Computed values

- pre-reactive complex for gas-phase ligand exchange between CuI and SiH2Cl2 to form CuH and SiHCl2I, total electron spin 0: ωB97X-D3(BJ) length of the Cu–I bond that is cleaved in the reaction 2.37 Å, Cu-I Mayer bond order (bond broken by the reaction) 1.03, length of the Si–H bond that is cleaved in the reaction 1.47 Å, Si-H Mayer bond order (bond broken by the reaction) 0.95, d(Cu–H) for the bond formed by the reaction 3.03 Å, Mayer bond order of the Cu–H bond formed in the reaction 0.00
- homogeneous gas reaction CuI + SiF2 → Cu(SiF2I) (bond insertion): ωB97X-D3(BJ) (remark: a species has a lower, rearranged form) distance in the product between the formerly bonded Cu and I atoms 3.87 Å, Mayer's bond order for the ruptured copper-iodine bond in the reaction product 0.06, new Cu–Si bond length in the product 2.24 Å, MBO of the newly formed Cu–Si bond in the product 1.04, new Si–I bond length in the product 2.44 Å, MBO of the newly formed Si–I bond in the product 1.12